Computed values

Q: What does r2SCAN+rVV10 give for Tl6WO12 (No. 148)?
A: The crystallographic density D_x is 10.36 g/cm^3, the energy relative to competing phases is -14 meV atom⁻¹ and the cohesive energy of the solid is 4.12 eV per atom.

Task: estimate the r2SCAN+rVV10 result for Ni2SbTe (P-6m2).
Answer: crystallographic density D_x 8.71 g/cm^3, energy relative to competing phases 33 meV atom⁻¹, cohesive energy of the solid 4.00 eV per atom and DOS at E_F 0.58 per eV per atom

Task: estimate the rev-vdW-DF2 result for ordered Bi2Te2.5S0.5 (No. 8).
Answer: crystallographic density D_x 7.46 g/cm^3 and energy relative to competing phases 27 meV atom⁻¹

Q: What does optB86b-vdW give for NaAuIn2 (No. 63)?
A: The crystallographic density D_x is 7.99 g/cm^3, the energy relative to competing phases is -32 meV atom⁻¹ and the DOS at E_F is 0.35 per eV per atom.